{"compound": "gas-phase reaction HfCl3(acac) → HfCl3 + acac", "system": "acac: acetylacetonato", "method": "ωB97M(2)//PBE0-D3(BJ)", "remark": "not checked against measurements", "BDE_298 [kJ/mol]": 536.6}
{"compound": "gas-phase reaction WCl(NMe2)5 → WCl(NMe2)4 + NMe2", "method": "ωB97M(2)//PBE0-D3(BJ)", "remark": "not checked against measurements", "BDE_298 [kJ/mol]": 214.2}